First-principles data

At the ωB97X-D3(BJ) level, the bimolecular gas-phase insertion step SiH2 + IrH(PF3)4 → Ir(SiH3)(PF3)4 shows an Ir–H distance in the product (broken bond) of 3.30 Å, a product Mayer bond order for the broken iridium–hydrogen bond of 0.00, a d(Ir–Si) of the new bond in the product of 2.45 Å, a Mayer bond index for the Ir-Si bond formed in the product of 0.69, a d(Si–H) of the new bond in the product of 1.49 Å and a Mayer bond index for the Si-H bond formed in the product of 0.94.
According to ωB97X-D3(BJ), the transition state for the abstraction channel leading to Ir(PF3)4 + CH4 in the gas-phase reaction of IrH(PF3)4 with CH3 (on the doublet potential energy surface) has a r(Ir–H) for the bond being broken of 1.67 Å, a Mayer bond order of the scissile iridium–hydrogen bond of 0.61, a C-H distance (forming bond) of 1.86 Å and a C–H Mayer bond order (forming bond) of 0.15.